r²SCAN gives ordered Zr₀.₅Ti₀.₅N [I4₁/amd] a calculated band-gap energy of 0.0 eV.
PET-OMAD-S (machine-learned potential) gives ordered CaRhSn₀.₂₅Si₀.₅Ge₀.₂₅N [Pm] a volume of 16 Å³/atom.
HSE06 gives Ce substituting for Ta in α-Ta2C [P-3m1] (1 in 18) (remark: doubtful: it includes the strain energy of another functional's geometry) a substitution energy of 3.2 eV.
HSE06 predicts that LiNaSiH₆ [P312] has a calculated width of the largest electronic gap close to E_F of 3.438 eV and a calculated highest occupied to lowest unoccupied eigenvalue gap of 3.438 eV.
r²SCAN gives NiAl₁₇Fe₆Zr₁₂ [C2] (remark: not the ground state) a DOS near E_F (about ±0.4 eV) of 0.726 states/eV per atom, an electron spin polarization in an energy window around E_F of 2.59 % and a highest spin magnetic moment among all atomic sites of 2.613 μ_B.
HSE06 predicts that a (112̄0)-oriented surface of BiPbCsCl₆ [P312] (thickness t = 14.6 Å) has a calculated band-gap energy of 4.6 eV.
MACE-MPA-0 (machine-learned potential) predicts that MgCd2Hg2S5 [Imm2] (remark: without LO-TO splitting) has a highest Γ-point phonon frequency of 321 cm^-1.
PBEsol gives a (100)-oriented surface of W₄Nb [C2/m] (thickness t = 6.5 Å) a surface energy σ of 3.9 J/m^2.
MACE-MPA-0 (machine-learned potential) gives Ru substituting for Fe (site 1 of 2) in FeSi2 [Cmce] (1 in 8) a substitution energy of -0.1 eV.
TM predicts that niobium at the tantalum position (site 2 of 3) in RhTa₅ [P4/mmm] (1/20 substitution) (remark: doubtful: it includes the strain energy of another functional's geometry) has a substitution energy of 0.1 eV.
PBEsol+DMFT predicts that RhSbO4 [I41md] has a calculated band-gap energy of 1.5 eV.
LDA gives a (100) film of GaPd₂Y (thickness ≈ 7 Å, Al substituted for the outermost Ga) a DOS near E_F (about ±0.2 eV) of 0.642 states/eV per atom.
r²SCAN gives neutral zirconium on the antimony site (next to 6 Sb, 3 Ti and 4 Zr) in ordered Zr₀.₅Ti₀.₅Sb [P2₁] (supercell size: 32 atoms) an average outward breathing displacement of the defect's nearest neighbours of -0.009 angstrom and a maximum atomic displacement in the host lattice of 0.203 angstrom.
r²SCAN predicts that indium at the magnesium position in Al₃MgBa [I4̄m2] (1/9 substitution) has a DOS near E_F (about ±0.4 eV) of 0.316 states/eV per atom.
HSEsol gives the (101) surface of K2SCl4Br2 [I4/m] (11.3 Å film) a calculated minimum direct band gap of 2.782 eV.
r²SCAN gives Al₃PtWNb [R3m] an isotropic shear modulus μ (Hill approximation) of 127.5 GPa, a Young's modulus (Voigt–Reuss–Hill average) of 314.6 GPa, a ΔH_mix relative to W₂PtAl₃ (R3̄m) and Nb₂PtAl₃ (R3̄m) of -32.18 meV per atom, a Voigt-Reuss-Hill Poisson ratio ν_VRH of 0.234, a polycrystalline longitudinal elastic wave velocity v_l of 6.019 km/s and a polycrystalline shear wave velocity of 3.548 km/s.
SG4 gives the neutral ruthenium self-interstitial in RuLa₂Si [R3m] (28-atom supercell, elemental reference states) (remark: doubtful: it includes the strain energy of another functional's geometry) an E_form of 0.4 eV.
HSEsol gives a neutral interstitial nitrogen atom in AlTa₂ [I4₁/amd] (supercell size: 24 atoms) a DOS near E_F (about ±0.4 eV) of 0.365 states/eV per atom.
LAK gives Li4Hf3TiRh4Pb4 [P-43m] a ΔH_f of -0.4 eV per atom.
HSE06+D3 gives a sheet of ScSb₃Se₄Te₂ [Pm] (N = 2 layers) a ⟨d_NN⟩ of 2.763 angstrom, a distance between the outermost atomic planes of 16.89 angstrom and an average interlayer spacing of 10.02 angstrom.
r2SCAN+D3(BJ)-ATM predicts that the (110) surface of Sc3RhGa2 [P4/mmm] (4.6 Å film) has a surface energy σ of 1.6 J/m^2.
HISS gives a sheet of CaPS₃ [R3̄] (N = 2 layers) a calculated minimum direct band gap of 4.457 eV and a m_h* (harmonic average over directions) of 2.501 mₑ.
PBEsol predicts that Co substituting for Ni (next to 3 Ga, 1 La, 3 Ni and 3 Y) in LaYNi4Ga2 [P-6m2] (1 in 16) has a DOS near E_F (about ±0.4 eV) of 0.647 states/eV per atom.
HSE12s predicts that a (111)-oriented surface of tungsten(IV) oxide [Fm3̄m] (thickness t = 14.1 Å) has a calculated band-gap energy of 0.0 eV.
r2SCAN+SOC gives the (11-20) surface of Sc4InBiN2 [P-6m2] (8.2 Å film) a DOS near E_F (about ±0.2 eV) of 0.621 states/eV per atom.
r²SCAN predicts that antimony at the tellurium position in Ga₂MgTe₄ [I4̄] (1/20 substitution) has a unit cell dimension a of 6.213 angstrom, a c-axis lattice parameter of 11.82 angstrom, a doped-site bond distance d_avg, averaged over the 3 nearest neighbours of 2.691 angstrom and a volume change per atom of -0.230 %.
PBEsol+D3 gives a sheet of InBiTe₃ [P2₁/m] (1-layer slab) an ionization energy of 5.1 eV.
LDA predicts that the (010) surface of AgCuNiSn [P21/m] (8.6 Å film) (remark: doubtful: it includes the strain energy of another functional's geometry) has a surface energy σ of 1.4 J/m^2.
HSE06 gives Na3LuCl6 [R3] a calculated width of the largest electronic gap close to E_F of 6.900 eV and a calculated highest occupied to lowest unoccupied eigenvalue gap of 6.900 eV.
PBEsol predicts that a (110)-oriented surface of In₃CuAu₂Y₂Ca [Amm2] (thickness t = 3.6 Å) has a work function φ of 3.3 eV.
HSE06 predicts that the (110) surface of Cs2KIrH6 [Fm-3m] (6.2 Å film) has a z_max − z_min of the slab's atomic positions of 4.852 angstrom and a shortest nearest-neighbor distance of 1.650 angstrom.
r²SCAN gives gallium at the cobalt position (next to 6 Co and 6 Cu) in Cu₃Pt₃Co₂ [R3m] (25% Ga substitution) a DOS near E_F (about ±0.4 eV) of 0.694 states/eV per atom, an electron spin polarization in an energy window around E_F of -25.73 %, a total magnetic moment per cell of 6.518 μ_B and a highest spin magnetic moment among all atomic sites of 2.122 μ_B.